rSCAN predicts that intermetallic CePt [No. 221] (remark: doubtful: it includes the strain energy of another functional's geometry) has a relative total energy (Cmcm phase taken as zero) of 136.4 meV per atom.
LAK predicts that PbFBr [Cmcm] (started as P21/m) (remark: doubtful: it includes the strain energy of another functional's geometry) has a relative total energy (Cmcm phase taken as zero) of 0.07 meV per atom.
r2SCAN+D3(BJ) predicts that the lanthanum indium telluride La2InTe [No. 166] (remark: doubtful: it includes the strain energy of another functional's geometry) has a relative total energy (Cmcm phase taken as zero) of 93.06 meV per atom.
OFR2 gives intermetallic LaZn2In [No. 225] (remark: doubtful: it includes the strain energy of another functional's geometry) a relative total energy (Cmcm phase taken as zero) of 92.80 meV per atom.
SCAN predicts that the yttrium germanide YGe [No. 216] (remark: doubtful: it includes the strain energy of another functional's geometry) has a relative total energy (Cmcm phase taken as zero) of 1096 meV per atom.
r2SCAN+D4 predicts that the lanthanum gallium telluride La2GaTe [No. 123] (remark: doubtful: it includes the strain energy of another functional's geometry) has a relative total energy (Cmcm phase taken as zero) of 72.41 meV per atom.
LDA predicts that BrI [No. 194] (remark: doubtful: it includes the strain energy of another functional's geometry) has a relative total energy (Cmcm phase taken as zero) of 379.4 meV per atom.
LDA (VWN) gives intermetallic PuPt [No. 166] (remark: not the ground state; doubtful: it includes the strain energy of another functional's geometry) a relative total energy (Cmcm phase taken as zero) of 294.5 meV per atom.
LDA+U gives the copper oxide CuO2 [No. 136] (remark: doubtful: it includes the strain energy of another functional's geometry) a relative total energy (Cmcm phase taken as zero) of -21.21 meV per atom.
RPA@r2SCAN predicts that intermetallic NbIr2Co [No. 40] has a relative total energy (Cmcm phase taken as zero) of 13.90 meV per atom.
optB88-vdW gives intermetallic CaZn [No. 221] (remark: doubtful) a relative total energy (Cmcm phase taken as zero) of 34.54 meV per atom.
SG4 gives intermetallic LaBi2 [No. 129] (remark: doubtful: it includes the strain energy of another functional's geometry) a relative total energy (Cmcm phase taken as zero) of 97.92 meV per atom.
r²SCAN predicts that the hafnium iron silicide Hf2FeSi [No. 38] (remark: doubtful: the cells may be in different spin or electronic states, so their differences needn't come from the stated change) has a relative total energy (Cmcm phase taken as zero) of 66.07 meV per atom.
r2SCAN+rVV10 predicts that the tin selenide SnSe [No. 216] has a relative total energy (Cmcm phase taken as zero) of 371.4 meV per atom.
HSE06 gives VC [P63/mmc] (started as wurtzite) (remark: doubtful: it includes the strain energy of another functional's geometry) a relative total energy (Cmcm phase taken as zero) of -404.8 meV per atom.
rSCAN gives the scandium silicide ScSi2 [No. 225] (remark: doubtful: it includes the strain energy of another functional's geometry) a relative total energy (Cmcm phase taken as zero) of 616.7 meV per atom.
LDA gives intermetallic BaIrGa2 [No. 166] (remark: doubtful: it includes the strain energy of another functional's geometry) a relative total energy (Cmcm phase taken as zero) of 35.43 meV per atom.
rSCAN predicts that NaHg [Pm-3m] (remark: doubtful: it includes the strain energy of another functional's geometry) has a relative total energy (Cmcm phase taken as zero) of 8.91 meV per atom.
sX-LDA gives B2 PdY (remark: doubtful: it includes the strain energy of another functional's geometry) a relative total energy (Cmcm phase taken as zero) of 52.64 meV per atom.
SCAN gives IrSn [Cmcm] (remark: doubtful: it includes the strain energy of another functional's geometry) a relative total energy (Cmcm phase taken as zero) of 0.51 meV per atom.
MS-B86bl predicts that the indium telluride InTe2 [No. 194] (remark: doubtful: it includes the strain energy of another functional's geometry) has a relative total energy (Cmcm phase taken as zero) of 131.2 meV per atom.
vdW-DF-cx gives intermetallic TiCoCu [No. 107] (remark: doubtful: it includes the strain energy of another functional's geometry) a relative total energy (Cmcm phase taken as zero) of 68.32 meV per atom.
r2SCAN+D3(BJ) gives Cs3H2F [No. 139] a relative total energy (Cmcm phase taken as zero) of 1.48 meV per atom.
LDA gives intermetallic CeGa [No. 221] (remark: doubtful: it includes the strain energy of another functional's geometry) a relative total energy (Cmcm phase taken as zero) of -6.49 meV per atom.